DFT results

| Formula | Space group | Case | Functional | Remark | Work function Φ [eV] |
|---|---|---|---|---|---|
| zircon-type VDyO4(110) surface | - | 5.0 Å thick layer | DFT (PBEsol) | - | 5.93 |
| Pt-Ni-Cu-Al compound PtNi3Cu2Al4 | P3m1 | (11-20) surface, 6.0 Å thick layer | DFT-LDA | - | 4.71 |
| Hf2Sb | I4/mmm | (001) surface, 4.7 Å film | HSEsol | - | 3.62 |
| Mg-Ru-Ni-Ga compound MgRuNiGa | F-43m | (110) surface, 8.4 Å thick layer | BEEF-vdW | - | 4.36 |
| Ba3Ag2Sn2 | C2/m | (010) surface, 9.9 Å film | mBEEF | - | 2.67 |
| Sr2ZnO2I2 | - | Cl substituting for O in a sheet, 1 in 8 | r2SCAN meta-GGA | doubtful | 3.06 |
| nickel zirconium germanide (Ni2Zr3Ge4) | C2/m | (010) surface, 8.0 Å thick layer | DFT (PBEsol) | - | 4.33 |
| Ta-W-Cu compound Ta2WCu | P4/mmm | (110) surface, 11.5 Å thick layer | r2SCAN meta-GGA | - | 4.85 |
| zirconium tantalum tin selenide (ZrTaSn2Se8) | P2/m | nanosheet, 2L | rVV10 | doubtful: the cells may differ in a second way, such as a distortion that only some of them made, so their differences needn't come from the stated change | 5.67 |
| TiSiGe(001) surface | P2/c | 8.4 Å thick layer | DFT-LDA | - | 4.55 |
| vanadium molybdenum telluride (V2MoTe6) | C2/m | nanosheet, 2L | DFT-LDA | doubtful | 4.90 |
| Al5S8 | F-43m | (001) surface, 14.7 Å film | DFT (PBEsol) | - | 6.09 |
| Cu-Al compound Cu3Al | P3m1 | (11-20) surface, 6.6 Å thick layer | r2SCAN+D4 | - | 4.37 |
| Rh-Cu compound RhCu5 | R32 | (10-10) surface, 7.6 Å thick layer | DFT (PBEsol) | - | 4.61 |
| La3Y2Au3 | - | (001) film, about 11 Å thick (on the ordered crystal's own axes), with Sc for the outermost Y | WC | - | 2.09 |
| Mg2Pt3Pd8 | P-1 | (010) surface, 5.9 Å film | r2SCAN meta-GGA | - | 4.43 |
| palladium zirconium molybdenum selenide (PdZrMoSe6) | Cm | nanosheet, 1-layer-thick film | r2SCAN+D3(BJ) | doubtful | 5.65 |
| Ti-Ru-Al compound Ti4Ru5Al | P4/mmm | (101) surface, 8.9 Å thick layer | vdW-DF3-opt1 | - | 3.86 |
| Ta-V-Mo compound Ta4VMo | P4/mmm | (101) surface, 12.1 Å thick layer | HSE06 hybrid DFT | - | 3.75 |
| scandium nitride (Sc2N) | I41/amd | (001) surface, 9.5 Å thick layer | r2SCAN meta-GGA | - | 2.81 |
| calcium silver fluoride (CaAgF4) | I41/a | (001) surface, 10.1 Å thick layer | HSE06 hybrid DFT | - | 6.52 |
| Fe-Co-Ga compound FeCo6Ga5 | Cmmm | (010) surface, 6.0 Å thick layer | HSE06 hybrid DFT | doubtful: the cells may be in different spin or electronic states, so their differences needn't come from the stated change | 4.68 |
| Ag-Ga compound Ag8Ga | I4/mmm | (100) surface, 8.5 Å thick layer | r2SCAN+SOC | - | 4.22 |
| Cr2CoGe | F-43m | (110) surface, 6.0 Å film | DFT (PBEsol) | doubtful | 4.66 |